1. Au interstitial in a-Ta50Si20N30, starting positions at the largest voids, after relaxation, mean over sites: DFT-r2SCAN (remark: a learned potential made the glass) Bader effective charge of Au at the easiest hop's saddle, positive for electron loss -1.28 e, Bader atomic volume of Au at the saddle point of the lowest-barrier jump 21.7 Å3, m_Au at the transition state (TS) of the lowest-barrier hop 0.0 Bohr magnetons, nearest-neighbour distance of Au at the saddle point of the lowest-barrier hop 2.40 Å
2. tungsten disilicide (I4/mmm, no. 139), Au_i diffusion: DFT-r2SCAN Bader charge on Au in the most stable configuration -2.64 e, m_Au, lowest-energy state 0.0 Bohr magnetons, relaxation volume in the lowest-energy state 28.9 Å3, shortest Au–Si interatomic distance in the most stable configuration 2.23 Å, shortest Au–W interatomic distance in the most stable configuration 2.67 Å